Computed values

Formula & Symmetry & Case & Method & Remark & Calculated bandgap energy [eV] \\
\hline
Ti$_{2}$Te$_{3}$ & R-3 & +3% biaxial strain in the (10-10) plane, other dimensions held & r2SCAN & - & 0.00 \\
Cs$_{2}$SiS$_{3}$ & C2/m & +2% uniaxial strain along [100] & PBEsol & - & 2.87 \\
Y$_{4}$Bi$_{2}$Se$_{9}$ & P-1 & on the lattice of Bi2Sb4Se9 & evGW0@PBEsol & - & 2.44 \\
MnVRh2 & P4/mmm & - & LDA & not the ground state & 0.00 \\
CsRbCaFeH6 & P3m1 & - & r2SCAN & - & 0.80 \\
Cd4HgSe2Te3 & R3m & - & AM05 & doubtful: the gap is so narrow that the bands may be crossed or inverted & 0.05 \\
Cs$_{2}$AgSbCl$_{6}$ double perovskite & Fm-3m & - & GW (G0W0 from HSE06) & - & 2.75 \\
CO & Pnma & at 1 GPa & HSE06+D3 & - & 7.07 \\